gaseous c-C5HF7, name: 1,3,3,4,4,5,5-heptafluorocyclopentene by binary-encounter-Bethe (BEB) theory on Hartree-Fock orbitals with an ωB97M-V threshold → peak total electron-impact ionisation cross-section 13.2 Å²
gaseous ZrCpF3, name: (cyclopentadienyl)trifluorozirconium by binary-encounter-Bethe (BEB) theory on Hartree-Fock orbitals with an ωB97M-V threshold (remark: not checked against measurements; Hartree-Fock's electronic state may differ from DFT's) → peak total electron-impact ionisation cross-section 15.6 Å², electron impact energy at maximum σ_ion 92 eV
gaseous GaCl3(PH3), name: trichloro(phosphine)gallium by binary-encounter-Bethe (BEB) theory on Hartree-Fock orbitals with an ωB97M-V threshold (remark: not checked against measurements) → peak total electron-impact ionisation cross-section 16.1 Å², electron impact energy at maximum σ_ion 70 eV
gaseous Mn(CO)3, name: tricarbonylmanganese by binary-encounter-Bethe (BEB) theory on Hartree-Fock orbitals with an ωB97M-V threshold (remark: not checked against measurements; Hartree-Fock's electronic state may differ from DFT's) → peak total electron-impact ionisation cross-section 10.9 Å², electron impact energy at maximum σ_ion 96 eV
gaseous WO2(NMe2), name: (dimethylamido)dioxotungsten by binary-encounter-Bethe (BEB) theory on Hartree-Fock orbitals with an ωB97M-V threshold (remark: not checked against measurements; Hartree-Fock's electronic state may differ from DFT's) → peak total electron-impact ionisation cross-section 13.5 Å², electron impact energy at maximum σ_ion 86 eV
gaseous B(NMe3), name: (trimethylamine)boron by binary-encounter-Bethe (BEB) theory on Hartree-Fock orbitals with an ωB97M-V threshold (remark: not checked against measurements) → peak total electron-impact ionisation cross-section 13.4 Å², electron impact energy at maximum σ_ion 68 eV
gaseous Mn(OH), name: hydroxomanganese by binary-encounter-Bethe (BEB) theory on Hartree-Fock orbitals with an ωB97M-V threshold (remark: not checked against measurements; Hartree-Fock's electronic state may differ from DFT's) → peak total electron-impact ionisation cross-section 5.54 Å², electron impact energy at maximum σ_ion 80 eV
gaseous CF2Cl, name: chlorodifluoromethyl radical by binary-encounter-Bethe (BEB) theory on Hartree-Fock orbitals with an ωB97M-V threshold → peak total electron-impact ionisation cross-section 6.18 Å²
gaseous SiMe2(OEt)2, name: diethoxydimethylsilane by binary-encounter-Bethe (BEB) theory on Hartree-Fock orbitals with an ωB97M-V threshold (remark: not checked against measurements) → peak total electron-impact ionisation cross-section 21.8 Å², electron impact energy at maximum σ_ion 80 eV
gaseous W(OMe)3, name: trimethoxotungsten by binary-encounter-Bethe (BEB) theory on Hartree-Fock orbitals with an ωB97M-V threshold (remark: not checked against measurements; Hartree-Fock's electronic state may differ from DFT's) → peak total electron-impact ionisation cross-section 18.2 Å², electron impact energy at maximum σ_ion 80 eV
gaseous ZrF(NMe2)2, name: bis(dimethylamido)fluorozirconium by binary-encounter-Bethe (BEB) theory on Hartree-Fock orbitals with an ωB97M-V threshold (remark: not checked against measurements; Hartree-Fock's electronic state may differ from DFT's) → peak total electron-impact ionisation cross-section 20.6 Å², electron impact energy at maximum σ_ion 78 eV
gaseous InCl2, name: indium dichloride by binary-encounter-Bethe (BEB) theory on Hartree-Fock orbitals with an ωB97M-V threshold (remark: not checked against measurements) → peak total electron-impact ionisation cross-section 10.1 Å², electron impact energy at maximum σ_ion 71 eV
gaseous Sc(OMe), name: methoxoscandium by binary-encounter-Bethe (BEB) theory on Hartree-Fock orbitals with an ωB97M-V threshold (remark: not checked against measurements; its ionization threshold is unsure; Hartree-Fock's electronic state may differ from DFT's) → peak total electron-impact ionisation cross-section 9.50 Å², electron impact energy at maximum σ_ion 60 eV
gaseous ClO3, name: chlorine trioxide by binary-encounter-Bethe (BEB) theory on Hartree-Fock orbitals with an ωB97M-V threshold (remark: not checked against measurements) → peak total electron-impact ionisation cross-section 5.81 Å², electron impact energy at maximum σ_ion 106 eV
gaseous HfBr(NMe2)2, name: bromobis(dimethylamido)hafnium by binary-encounter-Bethe (BEB) theory on Hartree-Fock orbitals with an ωB97M-V threshold (remark: not checked against measurements; Hartree-Fock's electronic state may differ from DFT's) → peak total electron-impact ionisation cross-section 23.8 Å², electron impact energy at maximum σ_ion 71 eV
gaseous GaCl(NMe2), name: chloro(dimethylamido)gallium by binary-encounter-Bethe (BEB) theory on Hartree-Fock orbitals with an ωB97M-V threshold (remark: not checked against measurements) → peak total electron-impact ionisation cross-section 13.6 Å², electron impact energy at maximum σ_ion 74 eV
gaseous GeF2, name: difluorogermylene by binary-encounter-Bethe (BEB) theory on Hartree-Fock orbitals with an ωB97M-V threshold → peak total electron-impact ionisation cross-section 4.64 Å²
gaseous GaCl2(NSi2H6), name: dichloro(disilylamido)gallium by binary-encounter-Bethe (BEB) theory on Hartree-Fock orbitals with an ωB97M-V threshold (remark: not checked against measurements) → peak total electron-impact ionisation cross-section 17.8 Å², electron impact energy at maximum σ_ion 70 eV
gaseous AlMe2(SH), name: dimethyl(sulfanyl)aluminium by binary-encounter-Bethe (BEB) theory on Hartree-Fock orbitals with an ωB97M-V threshold (remark: not checked against measurements) → peak total electron-impact ionisation cross-section 12.9 Å², electron impact energy at maximum σ_ion 65 eV
gaseous PCl5, name: phosphorus pentachloride by binary-encounter-Bethe (BEB) theory on Hartree-Fock orbitals with an ωB97M-V threshold (remark: not checked against measurements) → peak total electron-impact ionisation cross-section 17.7 Å², electron impact energy at maximum σ_ion 72 eV
gaseous Al(NMe3), name: (trimethylamine)aluminium by binary-encounter-Bethe (BEB) theory on Hartree-Fock orbitals with an ωB97M-V threshold (remark: not checked against measurements) → peak total electron-impact ionisation cross-section 15.9 Å², electron impact energy at maximum σ_ion 57 eV
gaseous BCl2(PH3), name: dichloro(phosphine)boron by binary-encounter-Bethe (BEB) theory on Hartree-Fock orbitals with an ωB97M-V threshold (remark: not checked against measurements) → peak total electron-impact ionisation cross-section 13.0 Å², electron impact energy at maximum σ_ion 66 eV
gaseous AlFBr2, name: dibromofluoroaluminium by binary-encounter-Bethe (BEB) theory on Hartree-Fock orbitals with an ωB97M-V threshold (remark: not checked against measurements) → peak total electron-impact ionisation cross-section 10.6 Å², electron impact energy at maximum σ_ion 68 eV
gaseous Mo(dmae)2, name: bis(2-dimethylaminoethoxo)molybdenum by binary-encounter-Bethe (BEB) theory on Hartree-Fock orbitals with an ωB97M-V threshold (remark: not checked against measurements; Hartree-Fock's electronic state may differ from DFT's; a ground state's spin is unsure) → peak total electron-impact ionisation cross-section 33.8 Å², electron impact energy at maximum σ_ion 79 eV